HgSb₂ (I4₁/amd) / DFT (LDA) (remark: doubtful) / electronic DOS in a window of about ±0.2 eV centered on the Fermi energy 0.414 states/eV per atom
Cs2Rh2NiS4, (110) film, about 8 Å thick (on the ordered crystal's own axes) / DFT-PBEsol / electronic DOS in a window of about ±0.2 eV centered on the Fermi energy 0.840 states/eV per atom / electron spin polarization in an energy window around E_F 11.26 % / maximum atom-resolved spin moment 0.489 μ_B
Hf3IrAl3Si2 (P-62m), (10-10) surface, 22.7 Å film / MGGAC / electronic DOS in a window of about ±0.2 eV centered on the Fermi energy 0.492 states/eV per atom
Hf₂Nb₂Zn(110) surface (I4/mmm), film thickness 4.7 Å / DFT (LDA) / electronic DOS in a window of about ±0.2 eV centered on the Fermi energy 1.116 states/eV per atom
Nb₄NiInC₂ (P6̄m2) / SG4 / electronic DOS in a window of about ±0.2 eV centered on the Fermi energy 0.519 states/eV per atom
MnAlSi(100) surface (P4/nmm), film thickness 9.5 Å / hybrid DFT (HSE06) / electronic DOS in a window of about ±0.2 eV centered on the Fermi energy 0.261 states/eV per atom / electron spin polarization in an energy window around E_F -1.08 % / maximum atom-resolved spin moment 3.534 μ_B
WMoPt₄(110) surface (P4/mmm), film thickness 3.9 Å / DFT-PBEsol / electronic DOS in a window of about ±0.2 eV centered on the Fermi energy 1.132 states/eV per atom
BaPdP (P6₃/mmc) / HISS+SOC / electronic DOS in a window of about ±0.2 eV centered on the Fermi energy 0.251 states/eV per atom
Ag₄ZnIn₂(001) surface (C2/m), film thickness 14.6 Å / DFT (LDA) (remark: doubtful) / electronic DOS in a window of about ±0.2 eV centered on the Fermi energy 0.346 states/eV per atom
SnSb3Te6 (Cm) / rVV10 / electronic DOS in a window of about ±0.2 eV centered on the Fermi energy 0.434 states/eV per atom
iridium diboride (IrB₂) (Pmmn) / TM / electronic DOS in a window of about ±0.2 eV centered on the Fermi energy 0.280 states/eV per atom
Fe₃Ga, thin film exposing the (101̄0) face, thickness ≈ 13 Å / DFT-PBEsol / electronic DOS in a window of about ±0.2 eV centered on the Fermi energy 0.950 states/eV per atom / electron spin polarization in an energy window around E_F -5.47 % / maximum atom-resolved spin moment 2.374 μ_B
ZrPdSn(100) surface (Pnma), film thickness 13.0 Å / vdW-DF2 / electronic DOS in a window of about ±0.2 eV centered on the Fermi energy 0.606 states/eV per atom
CrPd3Au (C2/c), (001) surface, 9.0 Å film / hybrid DFT (HSE06) (remark: not the ground state) / electronic DOS in a window of about ±0.2 eV centered on the Fermi energy 0.253 states/eV per atom / electron spin polarization in an energy window around E_F 18.38 % / maximum atom-resolved spin moment 3.780 μ_B
EuGa(001) surface (C2/m), film thickness 5.2 Å / HISS / electronic DOS in a window of about ±0.2 eV centered on the Fermi energy 0.575 states/eV per atom / electron spin polarization in an energy window around E_F -35.37 % / maximum atom-resolved spin moment 7.084 μ_B
NaCl-type neptunium arsenide / hybrid DFT (HSE06) / electronic DOS in a window of about ±0.2 eV centered on the Fermi energy 0.600 states/eV per atom / electron spin polarization in an energy window around E_F 64.45 % / maximum atom-resolved spin moment 3.362 μ_B [experimental value: ordered moment 2.5 μB (for Np, 4.2 K)]
Sc2Zn2Al (P4/mbm), (100) surface, 13.4 Å film / AM05 / electronic DOS in a window of about ±0.2 eV centered on the Fermi energy 0.791 states/eV per atom
AgGa₂Al₃(010) surface (C2/m), film thickness 13.0 Å / DFT (LDA) / electronic DOS in a window of about ±0.2 eV centered on the Fermi energy 0.356 states/eV per atom
Ti₂Mo₃Si₄(010) surface (P2₁/c), film thickness 13.2 Å / AM05 / electronic DOS in a window of about ±0.2 eV centered on the Fermi energy 0.682 states/eV per atom
ScAgSn (P63mc), (10-10) surface, 15.8 Å film / TASK / electronic DOS in a window of about ±0.2 eV centered on the Fermi energy 0.273 states/eV per atom
TaRu, thin film exposing the (010) face, thickness ≈ 10 Å / DFT-PBEsol / electronic DOS in a window of about ±0.2 eV centered on the Fermi energy 0.895 states/eV per atom
Ca₅PdAg₄ (P4/mmm) / r2SCAN+D3(BJ) / electronic DOS in a window of about ±0.2 eV centered on the Fermi energy 0.615 states/eV per atom
HfNbSn(001) surface (I4/mmm), film thickness 7.6 Å / DFT (r2SCAN) / electronic DOS in a window of about ±0.2 eV centered on the Fermi energy 0.574 states/eV per atom
Ti₄SbN₂S(112̄0) surface (P6̄m2), film thickness 6.4 Å / DFT (r2SCAN) / electronic DOS in a window of about ±0.2 eV centered on the Fermi energy 0.573 states/eV per atom